Crystal  Symmetry  System  Theory  Remark  Result
Cs$_2$AgAuCl$_5$F  Fmm2  -  PBEsol  doubtful: two programs disagree under PBEsol  electron effective mass m* 0.47 m₀
Ba$_3$Zn$_4$Ge$_2$  C2/m  (110)-oriented surface, 12.4 Å slab  r2SCAN+SOC  -  WF 3.06 eV
Ba$_2$AgO$_6$I  R$\bar{3}$  Se$_{\mathrm{I}}$ defect, on 1 of 4 sublattice sites  PBEsol  -  calculated largest gap near E$_F$ 0.226 eV; calculated energy of the lowest unoccupied state relative to the highest occupied state 0.000 eV
Ta$_4$WC$_2$N$_3$  Cm  V$_{\mathrm{Ta}}^{0}$ defect (next to 3 C and 3 N), 30 atoms per supercell  PBEsol  -  mean density of states in a window of roughly ±0.4 eV centred on E$_F$ 0.310 states/eV per atom
Fe$_2$Co  P$\bar{6}$m2  (11$\bar{2}$0)-oriented surface, 6.1 Å slab  r2SCAN  doubtful  mean density of states in a window of roughly ±0.2 eV centred on E$_F$ 0.625 states/eV per atom; degree of spin polarisation around E$_F$ -39.64 %; largest local spin magnetic moment μ$_{spin}$ 3.233 Bohr magnetons
CaHSBr  P63mc  (11-20) surface, 4.3 Å film  r2SCAN  -  specific surface energy 0.29 J/m2
Au$_8$Sn  I4/mmm  (100)-oriented surface, 8.8 Å slab  PBEsol+D3(BJ)-ATM  -  mean density of states in a window of roughly ±0.2 eV centred on E$_F$ 0.314 states/eV per atom
RbAuSe  Cmcm  (100)-oriented surface, 6.8 Å slab  LDA  -  EA 2.91 eV
Ta$_2$NbVN$_4$  Pmm2  P$_{\mathrm{N}}$ defect (next to 1 Nb, 3 Ta and 2 V), on 1 of 16 sublattice sites  HSE06  -  substitution energy E$_{sub}$ 2.59 eV
Hf$_5$Nb$_3$In$_4$  Cm  -  PBEsol  doubtful: it relaxed to a cell whose proportions differ from the given one's by over 8%  mean density of states in a window of roughly ±0.4 eV centred on E$_F$ 0.812 states/eV per atom; polycrystalline shear modulus in the Voigt-Reuss-Hill approximation 43.43 GPa; E$_{VRH}$ 117.0 GPa; highest zone-center phonon frequency of the computed cell 199.9 cm-1; enthalpy of mixing ΔH$_{mix}$ from the Cmcm end members Nb$_2$In and Hf$_2$In 12.27 meV atom⁻¹; ν (Hill average) 0.347
Y$_2$BiO$_2$  I4/mmm  Ga$_{\mathrm{Bi}}$ defect, on 1 of 5 sublattice sites  HSE06  -  substitution energy E$_{sub}$ 1.46 eV
Au$_2$CuSn$_4$  C2/m  -  GAM  doubtful: it includes the strain energy of another functional's geometry  enthalpy of formation 0.13 eV atom⁻¹
η-AuSn4  Ccce  (010) surface, 17.6 Å film  BLYP  -  WF 3.71 eV
ZrNbAlC  P6$_3$mc  Mo$_{\mathrm{Nb}}$ defect, on 1 of 8 sublattice sites  PBEsol  -  mean density of states in a window of roughly ±0.4 eV centred on E$_F$ 0.372 states/eV per atom
Ti2PtNi2  -  (100) film, about 10 Å thick (on the ordered crystal's own axes), with Fe for the outermost Ni  PBEsol  -  mean nearest-neighbor separation 2.454 Å; geometric thickness (center to center of the outermost atoms) 8.658 Å; distance from a substituted site to the nearest host atom in the film 2.513 Å
TaNb$_2$CrN$_2$  P4/nmm  Ni$_{\mathrm{Cr}}$ defect, on 1 of 8 sublattice sites  r2SCAN  -  substitution energy E$_{sub}$ 0.96 eV
La2Rh3Ge  P63/mmc  (10-10) surface, 4.9 Å film  rev-vdW-DF2  doubtful: it includes the strain energy of another functional's geometry  specific surface energy 1.40 J/m2
MgSc3Fe8  R3m  neutral Fe vacancy (site 3 of 4), 36-atom cell, from the pure elements  PET-OMat-S (machine-learned potential)  -  defect formation energy 2.35 eV
Ba$_2$PbB$_6$O$_{12}$  R$\bar{3}$  -  TASK  -  calculated largest gap near E$_F$ 6.049 eV; calculated energy of the lowest unoccupied state relative to the highest occupied state 6.049 eV
CaCu$_3$Ge$_4$O$_{12}$  Im$\bar{3}$  -  B3LYP  -  net magnetic moment μ 0.15 μB/atom
CaLa$_2$Zn  Immm  (001)-oriented surface, 12.3 Å slab  PBEsol  -  WF 2.63 eV
BeHg2Te3  Cmc21  -  PBEsol  -  hole conductivity effective mass (directional harmonic mean) 0.122 m₀; polycrystalline shear modulus in the Voigt-Reuss-Hill approximation 19.90 GPa; E$_{VRH}$ 52.34 GPa; ν (Hill average) 0.315; longitudinal acoustic velocity (polycrystalline average) 3.147 km s⁻¹
Zr$_5$Ge$_3$O  P6$_3$/mcm  V$_{\mathrm{Zr}}^{0}$ defect (17-fold site), relative to the pure elements, supercell of 36 atoms  rMS-RPBEl  doubtful: it includes the strain energy of another functional's geometry  defect formation energy 2.72 eV
Pb$_6$S$_5$Te  C2/m  -  r2SCAN  doubtful  hole conductivity effective mass (directional harmonic mean) 0.149 m₀
D019 WIr3  P63/mmc  -  PET-OMat-S (machine-learned potential)  -  K$_0$ 340 GPa
Ti$_3$S$_5$Te  P3m1  O$_{\mathrm{i}}^{0}$ defect, 36 atoms per supercell  HSE06+D3(BJ)  -  mean density of states in a window of roughly ±0.4 eV centred on E$_F$ 0.229 states/eV per atom
GaAl2AsSb2  P3m1  Sn substituting for Al (site 1 of 4), 1 in 16  r2SCAN+rVV10  doubtful: the moment doesn't fit the electron count, so bands are partly filled on this k-mesh  net spin magnetization integrated over the cell 0.556 Bohr magnetons; largest local spin magnetic moment μ$_{spin}$ 0.086 Bohr magnetons
Sc3Pd12Sb  P4/mmm  neutral Pd-on-Sc antisite (site 2 of 2), 32-atom cell, from the pure elements  SG4  doubtful: it includes the strain energy of another functional's geometry  defect formation energy 3.50 eV
CdZn$_7$SeTe$_7$  P1  Se$_{\mathrm{i}}^{0}$ defect, 32 atoms per supercell  HSE06  -  calculated largest gap near E$_F$ 1.490 eV; calculated energy of the lowest unoccupied state relative to the highest occupied state 1.490 eV
Mg$_3$YSc$_3$  P6$_3$/m  (0001)-oriented surface, 10.5 Å slab  HSE06  -  calculated band gap 0.00 eV
ordered ScSe$_{0.2}$S$_{0.8}$  R$\bar{3}$m  Br$_{\mathrm{Se}}$ defect, on 1 of 4 sublattice sites  PBEsol  -  mean density of states in a window of roughly ±0.4 eV centred on E$_F$ 0.537 states/eV per atom
AgCu$_2$SbTe$_4$  I$\bar{4}$2m  I$_{\mathrm{Te}}$ defect, on 1 of 20 sublattice sites  HSE06  -  substitution energy E$_{sub}$ 0.16 eV